Computed values

an α-In2Se3-type monolayer of Al2SSe2 (S-Al-Se-Al-Se from the bottom), the polar form is the one with its fourfold metal below, uniform polarization reversal at fixed lattice, starting with the fourfold metal below and sixfold above, s is the path length over all atoms
functional: r²SCAN+rVV10
remark: not checked against measurements
height of the central anion above the average metal height at s = 0.35 Å: 0.34 Å
height of the central anion above the average metal height at s = 0.69 Å: 0.31 Å
height of the central anion above the average metal height at s = 1.05 Å: 0.27 Å
height of the central anion above the average metal height at s = 1.4 Å: 0.21 Å
height of the central anion above the average metal height at s = 1.75 Å: 0.14 Å
height of the central anion above the average metal height at s = 2.12 Å: 0.06 Å